First-principles data

DFT (PBE) run on CsCl-type RuTi, (110) surface, 6.5 Å film finished: electronic DOS in a window of about ±0.2 eV centered on the Fermi energy = 0.758 states/eV per atom